{"formula": "Zn2TiSnO6", "sg": "R3", "xc": "WC", "energy of mixing ΔE_mix (reference states: ZnTiO3 and ZnSnO3, both in space group R3c) [meV/atom]": 15.46}